First-principles data

| Compound | Symmetry | Theory | Remark | Magnetic moment per atom [Bohr magnetons per atom] |
|---|---|---|---|---|
| tetragonal Cu2Hg2O5 | I41/a | r²SCAN+rVV10 | - | 0.00 |
| CaMgO2 | Fd-3m | r²SCAN | - | 0.00 |
| AgAu5Se3 | P63/mcm | r²SCAN+rVV10 | - | 0.00 |
| orthorhombic Fe2Ti6O15 | Pmm2 | r²SCAN+U | - | 0.00 |
| H6B8O15 | Pc | r²SCAN+rVV10 | - | 0.00 |
| Ir2Zn3Sn5 | P3 | r²SCAN | - | 0.00 |
| 1T-CoTe2 | - | r²SCAN+rVV10 | - | 0.00 |
| Ti2GaSi | I41md | r²SCAN | - | 0.00 |
| rutile HfO2 | - | r²SCAN+U | - | 0.00 |
| monoclinic Zn2AuSbO6 | Cc | r²SCAN+rVV10 | - | 0.00 |
| pyrochlore Ca2Ru2O7 | - | r²SCAN | - | 0.00 |
| BaO | F-43m | r²SCANh | - | 0.00 |
| Zr3O | P63/mcm | r²SCAN | - | 0.00 |
| tetragonal AlPO4 | P42/mnm | r²SCAN | - | 0.00 |
| ZnMn3Ti2O8 | Imm2 | r²SCAN+U | - | 0.00 |
| tetragonal SrCuF4 | I4/mcm | r²SCAN | - | 0.00 |
| cubic Co5O4(AsO4) | F-43m | r²SCAN+U | - | 0.57 |
| rhombohedral NaSr6NiTi2O12 | R32 | r²SCAN | the magnetic order is undecided | 0.14 |
| CrMo2F9 | Cmcm | r²SCAN+U | - | 0.00 |
| tetragonal Au5VO4 | I-4 | r²SCAN+U | - | 0.00 |
| hexagonal NiO | P63/mmc | r²SCAN+U+rVV10 | - | 0.00 |
| orthorhombic SrHf2O5 | Immm | r²SCAN | - | 0.00 |
| orthorhombic CoNi2 | Pnma | r²SCAN | - | 1.10 |
| orthorhombic Ta3Ru5 | Pbam | r²SCAN | - | 0.00 |
| Nb2MoTe4 | P1 | r²SCAN+rVV10 | - | 0.00 |
| monoclinic NiInGe | P21/m | r²SCAN | - | 0.00 |
| MnTaNb2S6 | P6322 | r²SCAN+rVV10 | - | 0.43 |
| 2H epsilon-GaSe | - | r²SCAN+rVV10 | - | 0.00 |
| orthorhombic KCdAs | Pnma | r²SCAN | - | 0.00 |
| orthorhombic V4N3 | Pbam | r²SCAN | - | 0.00 |
| monoclinic Te2Se4 | C2/m | r²SCAN+rVV10 | - | 0.00 |
| PNTe | P1 | r²SCAN+rVV10 | - | 0.00 |